MACE-MPA-0 (machine-learned potential) predicts that lanthanum lutetium oxide (LaLuO$_{3}$) (P3m1) (ε$_{biax}$ = -0.8% in the (0001) plane) has a lowest optical phonon at the zone centre (negative if imaginary) of 81.78 cm⁻¹.
MACE-MPA-0 (machine-learned potential) gives Zn$_{2}$HfGeO$_{6}$ (R3) a lowest optical phonon at the zone centre (negative if imaginary) of 48.25 cm⁻¹.
MACE-MPA-0 (machine-learned potential) predicts that HfGeSi$_{2}$O$_{8}$ (Pm) has a lowest optical phonon at the zone centre (negative if imaginary) of 131.1 cm⁻¹.
DFT (PBEsol) predicts that wurtzite lithium fluoride (P6$_{3}$mc) has a lowest optical phonon at the zone centre (negative if imaginary) of 146.6 cm⁻¹.
PET-OMat-S (machine-learned potential) predicts that Si$_{3}$Ge$_{5}$ (P-43m) has a lowest optical phonon at the zone centre (negative if imaginary) of 89.54 cm⁻¹.
DFT (PBE) gives D022 tantalum trialuminide (I4/mmm) (+1% strain applied along the [001] axis) a lowest optical phonon at the zone centre (negative if imaginary) of 152.5 cm⁻¹.
DFT (PBE) gives ScHgInC2 (P-4m2) a lowest optical phonon at the zone centre (negative if imaginary) of -74.46 cm⁻¹.
DFT (PBEsol) predicts that CuAu-ordered copper indium disulfide (P-4m2) (-2% strain applied along the [100] axis) has a lowest optical phonon at the zone centre (negative if imaginary) of 58.28 cm⁻¹.
CHGNet 0.3.0 (machine-learned potential) predicts that rhombohedral nickel subselenide ((0001) plane strained biaxially by -1.5%, remaining dimensions unchanged) has a lowest optical phonon at the zone centre (negative if imaginary) of 98.63 cm⁻¹.
MACE-MPA-0 (machine-learned potential) predicts that fluorite-type cobalt disilicide (+1.5% strain applied along the [110] axis) has a lowest optical phonon at the zone centre (negative if imaginary) of 301.6 cm⁻¹.
r2SCAN meta-GGA gives Li$_{2}$MgZrO$_{4}$ (lithium magnesium zirconium oxide) (I-4m2) (-0.8% strain applied along the [001] axis) a lowest optical phonon at the zone centre (negative if imaginary) of -50.67 cm⁻¹, a mean electronic relative permittivity of 3.724, a long-wavelength refractive index (mean over directions) of 1.930 and a birefringence (extraordinary less ordinary index) of 0.029.
PET-OMat-S+D3(BJ) (machine-learned potential) gives Sc$_{2}$PCl$_{2}$Br (P2/m) a lowest optical phonon at the zone centre (negative if imaginary) of -62.90 cm⁻¹.
DFT-LDA predicts that WS2 (P63/mmc) (-2% biaxial strain in the (0001) plane) has a lowest optical phonon at the zone centre (negative if imaginary) of 39.20 cm⁻¹.
DFT (PBEsol) predicts that KLiTe (potassium lithium telluride) (P4/nmm) (ε$_{biax}$ = +1% in the (001) plane) has a lowest optical phonon at the zone centre (negative if imaginary) of 68.44 cm⁻¹.
optB88-vdW predicts that zinc-blende iron mononitride (+0.8% strain applied along the [110] axis) has a lowest optical phonon at the zone centre (negative if imaginary) of 634.4 cm⁻¹.
r2SCAN meta-GGA predicts that CdZnSSe (Pmm2) (ε$_{biax}$ = +2.25% in the (100) plane) has a lowest optical phonon at the zone centre (negative if imaginary) of 62.88 cm⁻¹.
RPBE gives rutile SnO2 (P42/mnm) (-1.5% biaxial strain in the (001) plane) a lowest optical phonon at the zone centre (negative if imaginary) of 103.0 cm⁻¹.
DFT (PBEsol) predicts that L10 NiZn (P4/mmm) (+1% biaxial strain in the (001) plane) has a lowest optical phonon at the zone centre (negative if imaginary) of 245.7 cm⁻¹.
DFT (PBE) predicts that intermetallic AgCuAl$_{2}$ (Cm) has a lowest optical phonon at the zone centre (negative if imaginary) of 97.44 cm⁻¹.
DFT (PBE) predicts that rutile iridium(IV) oxide has a lowest optical phonon at the zone centre (negative if imaginary) of 174.9 cm⁻¹.
SevenNet-l3i5 (machine-learned potential) predicts that NaCd2 (Fd-3m) has a lowest optical phonon at the zone centre (negative if imaginary) of 40.66 cm⁻¹.
DFT (PBEsol) predicts that InAlPAs (R3m) (ε$_{biax}$ = +1% in the (0001) plane) has a lowest optical phonon at the zone centre (negative if imaginary) of 67.09 cm⁻¹.
DFT (PBEsol) gives L12 LuPd$_{3}$ a lowest optical phonon at the zone centre (negative if imaginary) of 117.3 cm⁻¹.
EAM (force field) gives intermetallic Mg$_{3}$PdCo$_{8}$ (P-4m2) a lowest optical phonon at the zone centre (negative if imaginary) of 93.56 cm⁻¹.
SevenNet-l3i5+D3(BJ) (machine-learned potential) gives Li$_{2}$TaNbO$_{6}$ (lithium tantalum niobium oxide) (P4mm) a lowest optical phonon at the zone centre (negative if imaginary) of 51.78 cm⁻¹.
DFT (PBE) predicts that AgNaO (silver sodium oxide) (P4/mmm) has a lowest optical phonon at the zone centre (negative if imaginary) of 57.44 cm⁻¹.
DFT-LDA gives intermetallic SrAl$_{4}$ (I4/mmm) a lowest optical phonon at the zone centre (negative if imaginary) of 60.34 cm⁻¹.
SevenNet-0 (machine-learned potential) predicts that cubic gallium(III) antimonide ((001) plane strained biaxially by +3%, remaining dimensions unchanged) has a lowest optical phonon at the zone centre (negative if imaginary) of 164.6 cm⁻¹.
revPBE+D3(BJ) gives CaMgSeTe (R3m) a lowest optical phonon at the zone centre (negative if imaginary) of 106.0 cm⁻¹.
PET-OMAD-S (machine-learned potential) predicts that Al$_{6}$P$_{3}$As$_{2}$Sb (P3m1) has a lowest optical phonon at the zone centre (negative if imaginary) of 41.64 cm⁻¹.
PET-OMat-S (machine-learned potential) predicts that Sr$_{2}$MnCoO$_{6}$ (strontium manganese cobalt oxide) (P4/mmm) has a lowest optical phonon at the zone centre (negative if imaginary) of 107.6 cm⁻¹.
DFT (PBE) predicts that an atomically thin sheet of AuAlSe$_{2}$ (gold aluminum selenide) (biaxial in-plane strain ε = +3%) has a lowest optical phonon at the zone centre (negative if imaginary) of -70.01 cm⁻¹.